Formula & Space group & Case & Method & Remark & Defect formation energy [eV] \\
\hline
LaIr$_2$GeSi & No. 107 & neutral Ir vacancy defect (VIr), 25-atom cell, from the pure elements & r2SCAN & - & 1.8 \\
K$_3$Au$_3$As$_2$ & No. 166 & neutral Au-on-As antisite defect (AuAs), 32-atom cell, from the pure elements & rMS-RPBEl & doubtful: it includes the strain energy of another functional's geometry & 1.7 \\
CeNi$_9$Si$_2$ & No. 141 & neutral Ni vacancy defect (VNi) (12-fold site), 24-atom cell, from the pure elements & HSE06 & doubtful: it includes the strain energy of another functional's geometry & 1.7 \\
LaPd$_4$B & No. 191 & neutral Pd vacancy defect (VPd) (6-fold site), 36-atom cell, from the pure elements & r2SCAN & - & 1.6 \\
VMo2 & I4/mmm & neutral Mo vacancy, 27-atom cell, Mo-rich & PET-OMat-S (machine-learned potential) & - & 3.7 \\
Mg$_3$Pt$_2$Au & No. 123 & neutral Mg-on-Au antisite defect (MgAu), 54-atom cell, from the pure elements & HSE06 & doubtful: it includes the strain energy of another functional's geometry & 0.8 \\
In$_6$NP$_5$ & No. 25 & neutral N self-interstitial ($\mathrm{N_{i}}$), 24-atom cell, from the pure elements & SCAN+rVV10 & doubtful: it includes the strain energy of another functional's geometry & 1.6 \\
K$_4$Ta$_3$BiO$_{12}$ & No. 229 & neutral O vacancy defect (VO) (next to 1 Bi and 1 Ta), 40-atom cell, from the pure elements & HSE06 & doubtful: it includes the strain energy of another functional's geometry & 1.5 \\
K$_2$PbCr$_2$O$_8$ & No. 166 & neutral Pb-on-Cr antisite defect (PbCr), 26-atom cell, from the pure elements & r2SCAN+rVV10 & doubtful: it includes the strain energy of another functional's geometry & 10.0 \\
WPd$_{12}$ & No. 204 & neutral W-on-Pd antisite defect (WPd), 26-atom cell, W-rich & r2SCAN+SOC & doubtful: it includes the strain energy of another functional's geometry & 0.4 \\
In$_2$Ga$_3$P$_3$As$_2$ & No. 160 & neutral Ga vacancy defect (VGa) (site 1 of 3), 40-atom cell, from the pure elements & PET-OMat-S (machine-learned potential) & - & 2.7 \\
HfPt2NiSi4 & Pm & neutral Pt vacancy (10-fold site), 32-atom cell, from the pure elements & MACE-MPA-0 (machine-learned potential) & - & 1.3 \\
CrMn2C & Cmcm & neutral Mn vacancy, 24-atom cell, from the pure elements & HSE06 & doubtful: it includes the strain energy of another functional's geometry & 0.1 \\
Zr$_4$NbN$_4$ & No. 87 & neutral Zr-on-Nb antisite defect (ZrNb), 36-atom cell, from the pure elements & PBEsol & - & -0.6 \\
Cu$_{14}$ZnIn & No. 123 & neutral Cu vacancy defect (VCu) (site 4 of 5), 32-atom cell, from the pure elements & HSE06 & doubtful: it includes the strain energy of another functional's geometry & 1.1 \\
Ni8InSn2 & Immm & neutral Ni vacancy (11-fold site), 33-atom cell, from the pure elements & SevenNet-0 (machine-learned potential) & - & 0.6 \\
Sc$_6$Ru$_5$Co & No. 71 & neutral Co-on-Ru antisite defect (CoRu) (site 2 of 3), 24-atom cell, from the pure elements & AM05 & doubtful: it includes the strain energy of another functional's geometry & 0.3 \\
WRu$_3$Si$_2$ & No. 123 & neutral Ru vacancy defect (VRu) (13-fold site), 24-atom cell, from the pure elements & PET-OMAD-S (machine-learned potential) & - & 2.7 \\
Cd$_2$Zn$_4$S$_3$Se$_3$ & No. 25 & neutral Se vacancy defect (VSe) (site 2 of 3), 24-atom cell, from the pure elements & MACE-MPA-0+D3(BJ) (machine-learned potential) & - & 3.5 \\
HfRh$_2$Al$_5$ & No. 139 & neutral Al self-interstitial ($\mathrm{Al_{i}}$), 40-atom cell, from the pure elements & OFR2 & doubtful: it includes the strain energy of another functional's geometry & 1.4 \\
Ta2WSi2 & P4/mbm & neutral Ta vacancy, 30-atom cell, from the pure elements & r2SCAN & - & 1.8 \\
Ti$_2$TaNbC$_2$ & No. 156 & neutral Nb vacancy defect (VNb) (site 1 of 2), 48-atom cell, from the pure elements & r2SCAN & - & 5.3 \\
MoVS$_3$Se & No. 25 & neutral Mo-on-vanadium antisite defect ($\mathrm{Mo_{V}}$) (next to 2 S and 4 Se), 24-atom cell, from the pure elements & PET-OMat-S (machine-learned potential) & doubtful: it includes the strain energy of another functional's geometry & 0.0 \\
ScNb$_2$Si$_2$ & No. 127 & neutral Si vacancy defect (VSi), 30-atom cell, from the pure elements & PET-OMat-S (machine-learned potential) & - & 3.2 \\